First-principles data

titanium cobalt silicide (TiCoSi) in P2<sub>1</sub>/m / HSE (remark: doubtful: it includes the strain energy of another functional's geometry) / formation energy per atom -0.6 eV per atom
ordered SiSbTe1.5S1.5 in P1 / HSEsol (remark: doubtful) / extinction coefficient k at 589 nm 1.248
ordered Hg<sub>0.2</sub>Zn<sub>0.8</sub>S<sub>0.6</sub>Te<sub>0.4</sub> in R3m / GGA-PBEsol / stiffness matrix element C44 20.47 GPa / isotropic Poisson ratio (VRH) 0.325 / polycrystalline longitudinal sound velocity 4.027 km/s / isotropic aggregate V<sub>S</sub> 2.051 km/s / Debye characteristic temperature from elastic data 237.7 K
intermetallic Er<sub>2</sub>Ru<sub>3</sub>AuSn<sub>2</sub> in P-4m2 / GGA-PBEsol / formation energy per atom -0.4 eV per atom